Simulation summary

- amorphous InGaZnO4, Ga atom (bonded to 5 O; 3.99 Å from the defect) at an O vacancy holding two H (charge 0; as two H on metals; the missing O was bonded to 1 Ga and 3 Zn; nearest metals Zn at 1.7 Å, Zn at 1.9 Å, Zn at 2.5 Å, Ga at 3.1 Å and In at 3.4 Å): r²SCAN (remark: not checked against measurements; a learned potential made the glass; with the core hole its sign may differ) ΔE_B(Ga 1s, initial state) with respect to the pristine-film Ga average 0.06 eV, initial-state Ga 1s core-level shift (CLS) from the same atom's binding energy in the pristine structure -0.05 eV
- α-cristobalite SiO₂(101) surface carrying 4.9 fluorine atoms per nm² that has then adsorbed 2.5 HF per nm², removal of one surface atom as H2O(g), 1.63 nm² surface cell: RPBE//r2SCAN+rVV10 (remark: not checked against measurements; a rebuilt layer, which a real surface needn't reach; an upper bound) removal energy at the easiest site found, with any ligands taken from the surface 3.17 eV